Calculated properties

Within PBE+D3(BJ), In2Ga2SSe3 (space group P3m1) (-1% equibiaxial strain in (0001)) is found to have a mean electron mass of 0.12 electron masses.